Computed values

[PBEsol] Rb2MgFeH6 (P-3m1): shear modulus (Hill average) = 13.47 GPa, Young's modulus (Hill average) = 33.48 GPa, elastic constant C11 = 37.43 GPa, elastic constant C12 = 13.10 GPa, elastic constant C13 = -1.72 GPa
[MEAM (force field)] PtCu6 (R-3): shear modulus (Hill average) = 46.46 GPa, Young's modulus (Hill average) = 126.5 GPa, elastic constant C11 = 232.5 GPa, elastic constant C12 = 119.6 GPa, elastic constant C13 = 103.4 GPa, elastic constant C33 = 249.3 GPa
[PET-OMat-S (machine-learned potential)] HfZr3Ir4Ni4 (Cm): shear modulus (Hill average) = 61.14 GPa, Young's modulus (Hill average) = 165.5 GPa, highest zone-centre vibration of the computed cell = 245.3 cm⁻¹, energy of mixing from HfIrNi and ZrIrNi in the Cmcm structure = 0.483 meV/atom, Poisson's ratio (Hill average) = 0.353, longitudinal speed of sound in a polycrystal = 4.628 km/s
[PBEsol] Cs2AlHF4 (P4/mmm, tetragonal): shear modulus (Hill average) = 15.09 GPa, Young's modulus (Hill average) = 37.76 GPa, elastic constant C11 = 48.20 GPa, elastic constant C12 = 5.93 GPa, elastic constant C13 = 17.07 GPa, elastic constant C33 = 54.19 GPa
[PET-OMat-S (machine-learned potential)] NiAlS2 (I-42d, tetragonal): shear modulus (Hill average) = 18.52 GPa, Young's modulus (Hill average) = 51.84 GPa, elastic constant C11 = 99.02 GPa, elastic constant C12 = 80.34 GPa, elastic constant C13 = 77.44 GPa, elastic constant C33 = 105.1 GPa
[r2SCAN] Ga4SnSb2S (Fmm2): shear modulus (Hill average) = 29.19 GPa, Young's modulus (Hill average) = 73.22 GPa, highest zone-centre vibration of the computed cell = 247.4 cm⁻¹, Poisson's ratio (Hill average) = 0.254, longitudinal speed of sound in a polycrystal = 4.139 km/s, transverse speed of sound in a polycrystal = 2.377 km/s
[SevenNet-0 (machine-learned potential)] Ni5Si (P-62m): shear modulus (Hill average) = 45.72 GPa, Young's modulus (Hill average) = 127.2 GPa, elastic constant C11 = 256.1 GPa, elastic constant C12 = 176.7 GPa, elastic constant C13 = 146.1 GPa, elastic constant C33 = 297.1 GPa
[r2SCAN] Rb2KTa2NbO9 (P3m1, trigonal): shear modulus (Hill average) = 32.57 GPa, Young's modulus (Hill average) = 90.11 GPa, elastic constant C11 = 249.2 GPa, elastic constant C12 = 92.50 GPa, elastic constant C13 = 56.17 GPa, elastic constant C33 = 252.8 GPa
[SOGGA] K2CuSb (Cmcm, orthorhombic): shear modulus (Hill average) = 9.10 GPa, Young's modulus (Hill average) = 23.69 GPa, Poisson's ratio (Hill average) = 0.302, longitudinal speed of sound in a polycrystal = 3.026 km/s, transverse speed of sound in a polycrystal = 1.611 km/s, elastic Debye temperature = 170.2 K
[PET-MAD-S 1.6 (machine-learned potential)] Cu2ZnGeTeSe3 (P1, triclinic): shear modulus (Hill average) = 25.89 GPa, Young's modulus (Hill average) = 67.75 GPa, highest zone-centre vibration of the computed cell = 234.1 cm⁻¹, energy of mixing from Cu2ZnGeTe4 and Cu2ZnGeSe4 in the I-4 structure = 10.97 meV/atom, Poisson's ratio (Hill average) = 0.308, longitudinal speed of sound in a polycrystal = 4.066 km/s
[PBEsol] cobalt antimonate (CoSb2O6) (P-31m, trigonal) (remark: not the ground state): shear modulus (Hill average) = 58.51 GPa, Young's modulus (Hill average) = 154.8 GPa, elastic constant C11 = 291.5 GPa, elastic constant C12 = 159.3 GPa, elastic constant C13 = 83.62 GPa, elastic constant C33 = 164.7 GPa
[r2SCAN] MnCo3Ga4 (P4/mmm, tetragonal) (remark: doubtful): shear modulus (Hill average) = 65.53 GPa, Young's modulus (Hill average) = 170.9 GPa, elastic constant C11 = 194.3 GPa, elastic constant C12 = 113.9 GPa, elastic constant C13 = 128.2 GPa, elastic constant C33 = 179.4 GPa